DFT results

Calculations on a Fe(i) center in wurtzite GaN (P63mc, no. 186) (charge +3, spin 5/2, about C3v symmetry, nucleus: Ga with 4 N at 1.93 to 1.99 Å, 3.87 Å from the atom with the most spin, mean of 3 alike) with PBEsol on HSE06 geometries (remark: the isotropic part lacks core polarization) yield an isotropic hyperfine parameter a(⁶⁹Ga) of -2.24 MHz and an axial hyperfine coupling constant b of ⁶⁹Ga (with A∥ = a + 2b) of 0.37 MHz. With r²SCAN+rVV10, we obtain for a pseudomorphic Ni overlayer on Ir(110) (remark: this method missed its lab check on wetting; two layers have merged into one denser, buckled layer) an energy per atom to add ML 3, referenced to strain-free bulk metal of 0.10 eV. With RPBE//r²SCAN+rVV10, we obtain for the etch step (*Si)3SiF + H(g) → (*Si)2SiHF + *Si• (H• breaking the Si-Si back bond) on Si(111) with one F on each top Si atom (surface unit cell of 1.15 nm²) (remark: r2SCAN+rVV10 missed its lab check on barriers; semilocal DFT tends to lower or remove radicals' barriers; the saddle may be that of another motion) a forward activation barrier starting from the adsorbed reactant of 0.11 eV, a transition-state energy relative to the separated reactants of 0.14 eV and an overall barrier height, max(E_j − E_i) for state j after state i of 0.14 eV. With r²SCAN+rVV10, we obtain for a C atom (bonded to 3 H and O) of intact adsorbed MeOH on Ir(111)-(2×2) with 0.25 ML of O in fcc sites (surface coverage 0.98 nm⁻²) a C–H bond length of 1.09 angstrom, a C–O bond length of 1.45 angstrom and a height z (z = 0 at the top heavy atom of the adsorbate-free surface) of 1.9 angstrom. With r²SCAN-D4//ωB97X-D3(BJ), we obtain for TiF4(AsH3) → TiF4 + AsH3 (gas phase) (remark: not checked against measurements) a BDE at 0 K of 0.13 eV. With LAK on r²SCAN geometries, we obtain for an O atom (bonded to 1 In and 2 Zn; 3.48 Å from the defect) at an O vacancy (charge +2; the missing O was bonded to 1 In and 3 Zn; nearest metals Zn at 2.0 Å, Zn at 2.2 Å, Zn at 2.5 Å, In at 2.6 Å and Zn at 3.4 Å) in a-InZnO (In:Zn = 1:1) (remark: such values missed their lab check; a learned potential made the glass) a ¹⁷O quadrupole coupling constant (C_Q) of 3.31 MHz. Calculations on the initial uptake of HfCl4 after the inhibitor dichlorodimethylsilane (100 Pa; a layer with a one-molecule gap in each cell wherever it stays) on pair of bare W(110) and, as its reference, amorphous SiO2 with 4.1 OH/nm² (partial pressure of the precursor: 10 Pa) with transition-state theory on rev-vdW-DF2//r²SCAN+rVV10 (no better than guessing on published processes) (remark: this method missed its lab check on sticking probabilities; first steps on ideal surfaces, not a film's selectivity; one patch of a glass that a learned potential made; the slab has a lower form; this approach missed its lab check on selectivity; uptake on W(110) may be too high) yield a log10 uptake rate on W(110) minus log10 uptake rate on SiO2 at 150 °C of 0.1, a log10 uptake rate on W(110) minus log10 uptake rate on SiO2 at 250 °C of 0.4 and a log10 uptake rate on W(110) minus log10 uptake rate on SiO2 at 350 °C of 1.0. With r²SCAN ΔSCF on HSE06 geometries, we obtain for an O atom (bonded to 2 Si at 1.64 Å with an angle of 144°; 4.1 Å from the defect's centre; 0.1 Å into the Si from the interface) at a Si dangling bond (backed by three Si) (charge 0; spin moment 1 μB; 0.6 Å into the Si from the interface) in a stack of HfSiO4/Si(001) (remark: atoms' shifts narrowly missed their lab check; one small model of the interface; the mean of any spin-split line) an O 1s binding energy shift with respect to the same atom without the defect of 0.01 eV. With DFT-r2SCAN, we obtain for an O atom (bonded to 4 In; 3.70 Å from the defect) at an O vacancy (charge 0; the missing O was bonded to 3 In; nearest metals In at 2.0 Å, Zn at 2.2 Å, In at 2.4 Å, In at 2.5 Å and In at 2.9 Å) in amorphous In-Ga-Zn oxide (In:Ga:Zn = 5:1:3) (remark: such values missed their lab check; a learned potential made the glass; the structure isn't a minimum in HSE06; it may ionize in a larger cell) a ¹⁷O quadrupole coupling constant (C_Q) of 4.09 MHz and an asymmetry parameter η of the electric field gradient tensor of 0.43. With optB86b-vdW on r²SCAN geometries, we obtain for interstitial Ru (Ru(i)) diffusion in tetragonal Ta (P42/mnm, no. 136) (remark: the same calculation in r2SCAN missed its lab check) a highest transition-state energy, with the substitutional dopant as the zero of energy of 4.21 eV. Calculations on the polar Pca2₁ phase of ZrO2 with 3.12 cat.% Be and compensating vacancies on 1.56% of O sites (cell relaxed to zero stress, single Zr31BeO63 SQS, all units switched together via the tetragonal structure) with DFT-r2SCAN (remark: not checked against measurements) yield a barrier height for polarization switching of 22.8 meV per formula unit, a reaction energy of polarization switching, E_final − E_initial, without dopant rearrangement of 5.1 meV per formula unit and a c-axis spontaneous polarization, half the polarization change on switching of 47.2 μC cm⁻². With ωB97M-V//r²SCAN+rVV10, we obtain for the reaction C-H* + RuO4 → C-(RuO4·H)* at a full inhibitor layer of HCOOH (bound by HCOOH + OH* → CHO2* + H2O; 1.4 per nm²) on methyl-terminated amorphous SiO2 with residual OH (2.8 Si-CH3 and 1.4 OH per nm²), a model of SiOCH (1.45 nm² surface unit cell) (remark: not checked against measurements; its electronic state is in doubt; one patch of a glass that a learned potential made; the slab may have a lower form) a transition-state energy relative to the separated reactants of 0.82 eV, an E_TS − E_IS, with the adsorbed state as initial state (IS) of 1.36 eV and a transition-state destabilization by the inhibitor (positive if raised), inhibited minus uninhibited surface at their respective best sites of 0.03 eV. With r²SCAN+rVV10, we obtain for polar orthorhombic (Pca21) ZrO2 with Al on 6.25% of the cation sites, Si on 3.12% of the cation sites and compensating vacancies on 1.56% of the O sites (stress-free, one quasi-random Zr29Al2SiO63 cell) (remark: the polar phase is strongly distorted) a volumetric mass density of 5.811 g/cm3 and an effective polar optical phonon frequency of 268 cm^-1. Calculations on a T-phase (P42/nmc) HfO2 (100) film with 8 layers of metal ions and vacuum on both sides (3.6 × 3.6 × 5.2 Å cell setting, +1.5% equibiaxial strain, adsorbate-free) with r²SCAN+rVV10 (remark: not checked against measurements; the film left that phase as it relaxed, and what it became depends on the search) yield an average nearest-neighbour bond length in cation plane 1 counted inwards from the surface (mean of upper and lower faces) of 2.106 angstrom, an average nearest-neighbour bond length in cation plane 2 counted inwards from the surface (mean of upper and lower faces) of 2.128 angstrom, an average nearest-neighbour bond length in cation plane 3 counted inwards from the surface (mean of upper and lower faces) of 2.107 angstrom and an average nearest-neighbour bond length in cation plane 4 counted inwards from the surface (mean of upper and lower faces) of 2.115 angstrom. With r²SCAN-D4//ωB97X-D3(BJ), we obtain for the gas-phase dissociative electron attachment e⁻ + MoMe → Mo + CH3⁻ (remark: not checked against measurements) an E_th (thermochemical, 0 K) of 2.07 eV. Calculations on initially bare Ni(110), after adsorbing 1.5 H per nm² (0.68 nm² cell) with r²SCAN+rVV10 (remark: from a provisional projection; its electronic state is in doubt) yield a mean H-Ni ICOHP for added H bonded to 3 Ni of -1.44 eV and an ICOBI-derived mean bond order of H–Ni bonds formed by added H having 3 Ni in the first coordination shell of 0.20. With HSE06 ΔSCF on r²SCAN+rVV10 geometries, we obtain for a surface Al atom (bonded to 5 O, and to F of the adsorbate; 2.0 Å below the adsorbate-free surface's top heavy atom) beside intact adsorbed CH3F on OH-terminated amorphous Al2O3 (7.2 OH nm⁻²) (surface coverage 0.90 nm⁻²) (remark: its lab check passed, but had no case like this; one small patch, and a learned potential made the glass; the surface is metastable, as it has a lower form; its calibration, in a metal, may not carry over) an Al 2p3/2 BE (vs. E_vac of the adsorbate-free surface, one-point calibration to experiment) of 80.08 eV. Calculations on the gas-phase reaction Ru(MeCp)(dmpd) + H2 → Ru(dmpd)H + MeCpH (dmpd: 2,4-dimethylpentadienyl) with transition-state theory on r²SCAN-D4//PBE0-D3(BJ) (remark: not checked against measurements; the saddle lies below the separated products; oxidative addition wasn't searched) yield a log10 of the pseudo-first-order rate constant in s⁻¹ at 100 Pa of co-reactant and 200 °C of -20.5, a log10 of the pseudo-first-order rate constant in s⁻¹ at 100 Pa of co-reactant and 300 °C of -15.1 and a log10 of the pseudo-first-order rate constant in s⁻¹ at 100 Pa of co-reactant and 400 °C of -11.4. With harmonic transition-state theory on rev-vdW-DF2, we obtain for the reaction SiH* → H* + Si* on Si/Ti-terminated C54-TiSi2(131) (axes a < b < c) (remark: this method missed its lab check on barriers) a log10 of the forward rate coefficient in s⁻¹ at 200 °C of 11.5, a log10 of the forward rate coefficient in s⁻¹ at 300 °C of 11.8, a log10 of the forward rate coefficient in s⁻¹ at 400 °C of 12.1 and a base-10 logarithm of the per-site reverse rate constant in s⁻¹ at 300 °C and unit coverages of 11.3. Calculations on an O atom (bonded to 2 Ga and 2 Zn; 2.56 Å from the defect) at interstitial H (charge -1; as H on metal; nearest metals Zn at 1.7 Å, Zn at 1.7 Å, Ga at 2.6 Å, Zn at 2.7 Å and Ga at 3.0 Å) in amorphous In-Ga-Zn oxide (In:Ga:Zn = 1:3:6) with LAK on r²SCAN geometries (remark: such values missed their lab check; a learned potential made the glass; usually not the lowest form at this charge) yield a ¹⁷O quadrupole coupling constant (C_Q) of -2.29 MHz. With transition-state theory on r²SCAN+rVV10, we obtain for RuO4 adsorbed on a full inhibitor layer of thiophene (bound by thiophene → C4H3S* + ½ H2; 3.9 per nm²), less one molecule per cell, on clean TiN(100) (1.78 nm² surface unit cell, gas-phase pressure of 10 Pa) (remark: not checked against measurements; its electronic state is in doubt; with estimated vibrations) a log10 of the equilibrium fractional coverage by the intact molecule at 250 °C, ignoring reactions of 0.0. Calculations on a suspended (100)-oriented film, 0.84 nm in thickness, of orthorhombic PtSi (Pnma, no. 62) (12 atomic layers thick, terminated on each side by Si 0.96 Å above the next Pt plane before relaxation, current in the [010] direction at 300 K) with DFT-r2SCAN (remark: not checked against measurements) yield a ballistic conductance normalised to width of 5.69 G₀/nm, a ballistic conductance per unit area of 0.524 ×10¹⁵ S/m², a Sharvin conductance per unit area relative to the bulk value of 1.22 and a conductivity ratio σ/σ_bulk assuming equal, constant relaxation times of 1.23. With DFT-r2SCAN, we obtain for the Cl_O defect in amorphous InGaZnO4 (at an O site originally bonded to Ga at 1.93 Å, Zn at 1.95 Å, Ga at 1.97 Å) (remark: a learned potential made the glass; not checked against measurements; one site in one model; includes a lasting rearrangement of the glass) a (+/-) charge transition level below the CBM of -1.14 eV. Calculations on one Al atom on free-standing monolayer 1H-WS2 with one W vacancy with rev-vdW-DF2 on r²SCAN+rVV10 geometries (remark: the same calculation in r2SCAN+rVV10 missed its lab check) yield a −ΔE_ads at the most stable site, relative to the free atom of 6.77 eV and an energy relative to an adatom on the pristine sheet at its deepest site of -5.73 eV. Calculations on antipolar orthorhombic (Pbca) Hf0.5Zr0.5O2 with La on 6.25% of the cation sites, Y on 6.25% of the cation sites and compensating vacancies on 3.12% of the O sites (stress-free, one quasi-random Hf14Zr14La2Y2O62 cell) with r²SCAN+rVV10 yield a mean net Bader charge of La of 2.15 e, a mean net Bader charge of Hf of 2.72 e, a mean net Bader charge of Zr of 2.68 e, a mean net Bader charge of Y of 2.25 e and a mean net Bader charge of O of -1.36 e. With HSE06 on r²SCAN geometries, we obtain for an O atom (bonded to 1 Ga and 3 Zn; 3.74 Å from the defect) at an O vacancy holding one H (charge +1; as H on metal; the missing O was bonded to 1 In, 1 Ga and 2 Zn; nearest metals Zn at 1.6 Å, In at 2.0 Å, Ga at 2.5 Å, Zn at 3.1 Å and Zn at 3.3 Å) in amorphous oxide with a metal composition of In:Ga:Zn = 1:1:2 (remark: such values missed their lab check; a learned potential made the glass; includes a lasting rearrangement of the glass) a ¹⁷O quadrupole coupling constant (C_Q) of -4.36 MHz. With optB88-vdW//r²SCAN+rVV10, we obtain for the reaction Mo(CO)6 → Mo(CO)5* + CO* at a full inhibitor layer of isopropanol (bound by iPrOH → C3H7O* + ½ H2; 3.9 per nm²), less one molecule per cell, on clean Mo(110) (1.54 nm² surface unit cell) (remark: not checked against measurements; the inhibitors move aside, over an unknown barrier) a ΔE, separated reactants → adsorbed products of -4.17 eV. With PBE0-D3(BJ)//ωB97X-D3(BJ), we obtain for the reaction GeOBr2(g) + e⁻ → GeOBr⁻(g) + Br(g) (remark: not checked against measurements) an E_th (thermochemical, 0 K) of -0.68 eV. Calculations on the gas-phase dissociation GaMe2(dmae) → GaMe(dmae) + CH3 (dmae: 2-dimethylaminoethoxo) with B2GP-PLYP-D3(BJ)//ωB97X-D3(BJ) (remark: not checked against measurements) yield a BDE at 0 K of 3.27 eV. Calculations on a T-phase (P42/nmc) ZrO2 (100) film with 8 layers of metal ions and vacuum on both sides (3.6 × 3.6 × 5.2 Å cell setting, +3% equibiaxial strain, adsorbate-free) with HSE06 on r²SCAN+rVV10 geometries (remark: not checked against measurements; the film left that phase as it relaxed, and what it became depends on the search) yield a slab excess energy over the equally strained bulk, divided by the combined area of both faces of 1.149 J/m^2, an excess energy over the strain-free bulk monoclinic polymorph (P21/c) of 502.5 meV per cation and an absolute electrostatic potential energy difference between the vacuum regions on either side of the slab of 0.00 eV. With r²SCAN+rVV10//rev-vdW-DF2, we obtain for SiBr2I2 on Si-terminated tetragonal MoSi2(112) (remark: the same calculation in rev-vdW-DF2 missed its lab check on binding energies; an adsorbate has partly split) a harmonic Gibbs free energy of adsorption at 10 Pa and 200 °C of -0.46 eV, a harmonic Gibbs free energy of adsorption at 10 Pa and 300 °C of -0.21 eV and a harmonic Gibbs free energy of adsorption at 10 Pa and 400 °C of 0.04 eV. With HSE06 on r²SCAN geometries, we obtain for 3C-SiC (F-43m) with P on 1.56% of the C sites (7.6×10²⁰ cm⁻³) (periodic array of neutral dopants, at the undoped r2SCAN lattice, no spin-orbit coupling) (remark: not checked against measurements) a penetration of the Fermi level into the conduction band of 0.417 eV.